We ran harmonic transition-state theory on optB88-vdW//rev-vdW-DF2 on the decomposition step of surface-bound cyclic CCH(O)CHCHCHCH to cyclic CCCH(O)CHCHCH plus adsorbed H on Ru(10-11) (remark: the same calculation in rev-vdW-DF2 missed its lab check on barriers) and found that its decadic logarithm of the forward rate coefficient in s⁻¹ at 200 °C is 8.4, its decadic logarithm of the forward rate coefficient in s⁻¹ at 300 °C is 9.3, its decadic logarithm of the forward rate coefficient in s⁻¹ at 400 °C is 9.9 and its log10(k_rev/s⁻¹) at 300 °C, per site at unit coverages is 8.4.